AgAl5 (P4/mmm, tetragonal) | r²SCAN | unscreened free-carrier plasma energy ħω_p 9.60 eV | minimum Drude plasma frequency over polarization directions 7.44 eV | first (lowest) plasmon energy 15.56 eV | negative of the ratio of the real to the imaginary part of the permittivity at 633 nm 1.0 | solar absorptance of an opaque sample 13 % | daylight transmission at 10 nm thickness 8 %
Se6TeTi2 (C2/m, monoclinic) | HSE | theoretical smallest direct gap 0.65 eV | theoretical band gap including spin-orbit coupling 0.37 eV | theoretical min. direct gap (incl. SOC) 0.61 eV
La2PtZn5 (Cmcm, orthorhombic) | r²SCAN | ρ × λ (worst axis) 35.6 ×10⁻¹⁶ Ω m²
Ba2O6PtTi (Fm-3m, cubic) | r²SCAN | barium electric field gradient (Vzz) 0.00 ×10²¹ V/m² | platinum electric field gradient (Vzz) 0.00 ×10²¹ V/m² | titanium electric field gradient (Vzz) 0.00 ×10²¹ V/m² | oxygen electric field gradient (Vzz) 13.2 ×10²¹ V/m² | EFG asymmetry parameter η at the O site 0.00 | magnitude of the O quadrupole coupling constant 8.17 MHz